crystal	method	remark	result
the reaction Ru(cyclo[CCH2CH2CHCHCH2CH2CH])(CH2CHCH2)2* → Ru(CH2CHCH2)2* + cyclo[CCH2CH2CHCHCH2CH2CH]* on Ru(0001)	rev-vdW-DF2	the barrier may be far too high, as the path may not begin at the reactant's lowest pose	d(Ru–C) at the transition state for the bond being cleaved 2.92 angstrom; TS imaginary mode frequency with a frozen slab (absolute value) 89 cm-1; total net Bader charge of the adsorbed species in the TS geometry -1.10 e; zero-point energy correction to the forward activation energy -0.03 eV
*RuCl2(CO) → *RuCl2 + *CO on the Al-terminated (100) facet of RuAl	rev-vdW-DF2	the saddle has no imaginary mode on a rigid slab	d(Ru–C) at the transition state for the bond being cleaved 3.99 angstrom; total net Bader charge of the adsorbed species in the TS geometry -2.61 e; zero-point energy correction to the forward activation energy -0.03 eV